Within CHGNet 0.3.0 (machine-learned potential), the tantalum niobium oxide Ta3NbO10 (space group #38) (+1% strain applied along the [100] axis) is found to have an energy relative to the unstrained cell of 0.754 meV/atom and a uniaxial stress, positive in tension of 1.351 GPa.
Within GFN1-xTB (tight binding), MoZrSe4 (space group P-6m2) (-1% biaxial strain in the (0001) plane) (remark: doubtful: it relaxed to a cell whose proportions differ from the given one's by over 8%) is found to have an energy relative to the unstrained cell of 2.029 meV/atom and a mean in-plane stress, positive in tension of -1.531 GPa.
W2Al (space group P42/mnm) (+0.5% biaxial strain in the (110) plane) was studied in PET-OMat-S (machine-learned potential), where its energy relative to the unstrained cell equals 1.070 meV/atom and its mean in-plane stress, positive in tension equals 2.256 GPa.
the barium copper tin selenide BaCu2SnSe4 (space group #40) (-2.4% (100) biaxial strain) was studied in DFT-PBE, where its energy relative to the unstrained cell equals 5.876 meV/atom.